Calculated properties

formula, space group, method, result
InLaPt, Pnma, r2SCAN meta-GGA, ΔEf -1.1 eV per atom
Ca7Al3N2, Cmmm, r2SCAN meta-GGA, mean net atomic charge of Ca from Bader analysis 1.33 e; mean net atomic charge of Al from Bader analysis -1.71 e; mean net atomic charge of N from Bader analysis -2.07 e
Ag2BaIn4Rh, R-3m, r2SCAN meta-GGA, Ba 5p orbital occupancy per atom 5.9; barycentre of the filled part of the Ba 5p band referenced to the Fermi energy -14.04 eV; Rh 4d orbital occupancy per atom 8.6; barycentre of the filled part of the Rh 4d band referenced to the Fermi energy -2.12 eV; Ag 4d orbital occupancy per atom 9.7; barycentre of the filled part of the Ag 4d band referenced to the Fermi energy -5.35 eV
ScNb5Mo6, Immm, r2SCAN meta-GGA, "resistivity × MFP, worst axis 9.19 ×10⁻¹⁶ Ω m²"
BiRhTiO6, P312, r2SCAN meta-GGA, interband part of Im ε(ω) at a photon energy of 3 eV 4.4; interband part of Im ε(ω) at a photon energy of 5 eV 6.9
GeRu5V4, P4/mmm, r2SCAN meta-GGA, Ge 4p orbital occupancy per atom 2.7; barycentre of the filled part of the Ge 4p band referenced to the Fermi energy -5.21 eV
Sb7Sn, Pm, r2SCAN+rVV10, smallest antimony–antimony separation d_min 2.87 Å; Sn–Sb nearest-neighbor distance 2.90 Å
C8H9Cl2NO4, P-1, HSE06 hybrid DFT, calculated Eg (direct) 2.28 eV; calculated band gap with SOC 2.28 eV
Sr2Pd3Cu, P63/mmc, r2SCAN meta-GGA, R at λ = 450 nm 49 %; R at λ = 550 nm 52 %; R at λ = 633 nm 54 %; R at λ = 650 nm 55 %
Mn4O12P3, P-1, r2SCAN+U, mean net atomic charge of Mn from Bader analysis 1.67 e; mean net atomic charge of P from Bader analysis 3.88 e; mean net atomic charge of O from Bader analysis -1.53 e
O12S3Ti2, P-1, r2SCAN+U, K0 41 GPa
AgI6Na2Y, R3, r2SCAN+rVV10, hull distance 31 meV/atom; E_coh per atom 3.11 eV per atom; density 4.45 g/cc; formation energy E_f calculated with spin–orbit coupling (SOC) -1.244 eV per atom
C11H15AgCl2N2O6S, P21, r2SCAN+rVV10, Cl 3p orbital occupancy per atom 5.0; VBM-referenced center of mass of the occupied Cl 3p partial DOS -4.08 eV
CaS4SiSr, P21/m, r2SCAN meta-GGA, density 2.86 g/cc
O8PmRbSe2, P-3, r2SCAN shifted to the HSE06 gap, RI at 589 nm (polarization ⊥ c) 1.62; refractive index nc at 589 nm 1.66
IrPt2Zn5, I4/mmm, r2SCAN meta-GGA, Pt–Zn nearest-neighbor distance 2.62 Å; Ir–Zn nearest-neighbor distance 2.63 Å; smallest zinc–zinc separation d_min 2.63 Å
GeMgNiO4, Imma, r2SCAN+U, ΔEf -2.1 eV per atom
DyMnGa, P-62m, r2SCAN meta-GGA, V/N 20 Å³ per atom
CaPd(CO3)2, R-3, r2SCAN meta-GGA, C11 186 GPa; C12 85.1 GPa; C13 74.1 GPa; C33 101 GPa; C44 42.0 GPa; C14 24.6 GPa
AlFe2Ge, P4/mmm, r2SCAN meta-GGA, ΔEf 0.0 eV per atom
Cm3NbO7, Cmcm, r2SCAN meta-GGA, hole effective mass along the a axis 18 m_0; b-axis hole effective mass 20 m_0; c-axis hole effective mass 41 m_0
Ga4Mg2Sc3, C2/m, r2SCAN meta-GGA, average imaginary part of the interband relative permittivity (800–2500 nm) 36
TiTaNbIr, F-43m, r2SCAN meta-GGA, shear modulus G 87.8 GPa; Young modulus 233 GPa; Poisson's ratio 0.33; density 13.2 g/cc; bulk modulus under hydrostatic loading 223 GPa; universal anisotropy index (5G_V/GR + KV/KR − 6) 0.13
CaS2Sn, Pmn21, r2SCAN shifted to the HSE06 gap, n(0) 3.28; high-frequency relative permittivity 10.7; RI at 589 nm 3.80; double refraction at long wavelengths 0.828; birefringence at a wavelength of 589 nm 1.198; direct absorption onset at α = 1 μm⁻¹ 0.98 eV